MgLa$_2$SiO$_6$ (space group I4/m, No. 87) by HSE → calculated maximum bandgap in the neighbourhood of the Fermi energy 4.914 eV, calculated gap between the highest occupied and lowest unoccupied levels 4.914 eV